Crystal & Case & Theory & Clamped-ion elastic constant C33 [GPa] \\
\hline
Mg/V co-substituted wurtzite AlN with cation-site fractions of 33.3% Mg and 16.7% V & σ = 0, monodomain, single SQS configuration, Al24Mg16V8N48 & r2SCAN+rVV10 & 380 \\